Calculated properties

Q: What does r²SCAN give for TaNbV₃ (#8) (at 3 GPa) (remark: without LO-TO splitting)?
A: The highest-frequency Γ mode without LO–TO splitting is 232 cm⁻¹.

Q: What does r²SCAN give for TaWGeSi₃ (#99) (+1.6% biaxial strain in the (100) plane)?
A: The softest optical mode frequency at q = 0 (negative if unstable) is 133.4 cm⁻¹.

Task: estimate the WC result for NbWSiC₃ (#156).
Answer: density of electronic states g(E) within roughly 0.2 eV on either side of the Fermi level 0.440 states/eV per atom

Q: What does r²SCAN+rVV10 give for BaRuAsO₆ (#149) (remark: not the ground state)?
A: The highest spin moment of any atom is 1.730 μ_B.

Task: estimate the MACE-MPA-0 (machine-learned potential) result for Sr₃CaGe₄ (#8).
Answer: enthalpy of formation -0.6 eV atom⁻¹

Q: What does GGA-PBEsol give for SrScSb (I4/mmm)?
A: The density of electronic states g(E) within roughly 0.2 eV on either side of the Fermi level is 1.292 states/eV per atom, the isotropic shear modulus μ (Hill approximation) is 28.13 GPa, the Young's modulus (Voigt–Reuss–Hill average) is 70.42 GPa, the c11 is 83.30 GPa, the c12 is 33.53 GPa and the c13 is 25.65 GPa.

Task: estimate the MS-PBEl result for LaPtAs (I41md).
Answer: density of electronic states g(E) within roughly 0.2 eV on either side of the Fermi level 0.453 states/eV per atom

Q: What does DD-r²SCANH give for Rb₂Ag₂ThO₄ (#12) (on the lattice of Rb2Na2ThO4)?
A: The computed band gap is 3.4 eV.

Q: What does GGA-PBEsol give for PbHg₄S₃Se₂ (#12) (on the lattice of PbCd4S3Se2)?
A: The density of electronic states g(E) within roughly 0.2 eV on either side of the Fermi level is 0.177 states/eV per atom.

Q: What does BEEF-vdW give for MgCN₂ (#166) (+2.25% shear strain between [11-20] and [1-100])?
A: The computed direct gap E_g,dir is 4.825 eV.

Task: estimate the r²SCAN result for Ba₃Sr₃S₂Se₄ (#8).
Answer: atomic volume 33 Å3/atom

Task: estimate the HSE06 result for Zr₄Ta₄Ag₃Au (#107).
Answer: atomic volume 19 Å3/atom

Task: estimate the PET-MAD-S 1.6 (machine-learned potential) result for TeSO₆ (#148).
Answer: bulk elastic modulus 160 GPa

Task: estimate the GGA-PBEsol result for ScZr₄Zn (#65).
Answer: bulk elastic modulus 87 GPa

Q: What does HSE06 give for CdPbF₆ (#148) (+3% biaxial strain in the (0001) plane, other dimensions held) (remark: doubtful: it relaxed to a cell whose proportions differ from the given one's by over 8%; without LO-TO splitting)?
A: The highest-frequency Γ mode without LO–TO splitting is 575 cm⁻¹.

Task: estimate the PET-OMat-S (machine-learned potential) result for HfRuCoGa (#216).
Answer: softest optical mode frequency at q = 0 (negative if unstable) 173.5 cm⁻¹